Computed values

| Formula | Symmetry | Method | Result |
|---|---|---|---|
| Mn2Rh3O7(OH) | P21/m | r2SCAN meta-GGA | bulk modulus K 193 GPa |
| cubic Tb2Ru2O7 | Fd-3m, #227 | r2SCAN meta-GGA | cell volume per atom 12 Å³/atom |
| GeSb4Se4 | P-3m1 | r2SCAN+rVV10 | net magnetic moment μ 0.0 Bohr magnetons per atom |
| orthorhombic SrZnAl2S5 | Pna2_1, #33 | r2SCAN meta-GGA | mass per unit volume 2.96 g cm⁻³; E_compound − E_competing phases 92 meV per atom; E_coh 4.25 eV/atom |